cubic In4PtPd3 [Im-3m] by DFT (r2SCAN) => net magnetization 0.00 Bohr magnetons per atom
orthorhombic RhNaH3 [Cmcm] by DFT (r2SCAN) => net magnetization 0.00 Bohr magnetons per atom
orthorhombic K2O [Pnma] by r²SCAN+rVV10 => net magnetization 0.00 Bohr magnetons per atom
hexagonal CoZr3Hf3Te2 [P-62m] by r²SCAN+rVV10 => net magnetization 0.00 Bohr magnetons per atom
tetragonal Bi2YO4I [P4/mmm] by DFT (r2SCAN) => net magnetization 0.00 Bohr magnetons per atom
tetragonal HgRuCsAs [P4/nmm] by DFT (r2SCAN) => net magnetization 0.00 Bohr magnetons per atom
hexagonal SnZrS2 [P6_3/mmc] by DFT (r2SCAN) => net magnetization 0.00 Bohr magnetons per atom
hexagonal Mg2Th3Si3 [P6_3/mcm] by DFT (r2SCAN) => net magnetization 0.00 Bohr magnetons per atom
CrB-type SrSi by r²SCAN+rVV10 => net magnetization 0.00 Bohr magnetons per atom
tetragonal CoThSi [I4_1md] by DFT (r2SCAN) => net magnetization 0.25 Bohr magnetons per atom
cubic ZnCuHfSc [F-43m] by DFT (PBEsol) => net magnetization 0.16 Bohr magnetons per atom
BaPb2Sb2As2 [R-3m] by DFT (r2SCAN) => net magnetization 0.00 Bohr magnetons per atom
orthorhombic ZnNa2Se2 [Cmc2_1] by r²SCAN+rVV10 => net magnetization 0.00 Bohr magnetons per atom
cubic LaC2 [Pa-3] by DFT (r2SCAN) => net magnetization 0.00 Bohr magnetons per atom
orthorhombic Ta3TiB4 [Pmm2] by r²SCAN+rVV10 => net magnetization 0.00 Bohr magnetons per atom
monoclinic BaAsS3 [P2_1/c] by r²SCAN+rVV10 => net magnetization 0.00 Bohr magnetons per atom
tetragonal HgRb2F4 [I4/mmm] by DFT (r2SCAN) => net magnetization 0.00 Bohr magnetons per atom
orthorhombic LiOH·H2O [Pma2] by rev-vdW-DF2 => net magnetization 0.00 Bohr magnetons per atom
NaTiSb [P4/nmm] by DFT (PBE) => net magnetization 0.29 Bohr magnetons per atom
orthorhombic Sc2Pb2O5 [Pbam] by DFT (r2SCAN) => net magnetization 0.00 Bohr magnetons per atom
rhombohedral AlBe4AsSe4 [R3m] by r²SCAN+rVV10 => net magnetization 0.00 Bohr magnetons per atom
tetragonal ZrPbBa2O6 [P4/mbm] by DFT (r2SCAN) => net magnetization 0.00 Bohr magnetons per atom
Cs2CaSnS4 [I-42m] by DFT (r2SCAN) => net magnetization 0.00 Bohr magnetons per atom
monoclinic Pt4HgSe2S3 [C2/c] by r²SCAN+rVV10 => net magnetization 0.00 Bohr magnetons per atom
hexagonal Dy3WO9B [P6_3] by DFT (r2SCAN) (remark: 4f moments left out) => net magnetization 0.00 Bohr magnetons per atom
rhombohedral InTe [R3m] by hybrid DFT (HSE06) => net magnetization 0.00 Bohr magnetons per atom
rhombohedral HgNa4P2 [R-3m] by hybrid DFT (HSE06) => net magnetization 0.00 Bohr magnetons per atom
orthorhombic LaTeBr [Pmmn] by r²SCAN+D4 => net magnetization 0.00 Bohr magnetons per atom
orthorhombic ZrPI [Pmmn] by rev-vdW-DF2 => net magnetization 0.00 Bohr magnetons per atom
orthorhombic KSbO2 [Pbcm] by r²SCAN+rVV10 => net magnetization 0.00 Bohr magnetons per atom
orthorhombic Al2CsGe3SiTe2 [Amm2] by DFT (r2SCAN) => net magnetization 0.00 Bohr magnetons per atom
cubic BiRhSc [F-43m] by DFT (r2SCAN) => net magnetization 0.00 Bohr magnetons per atom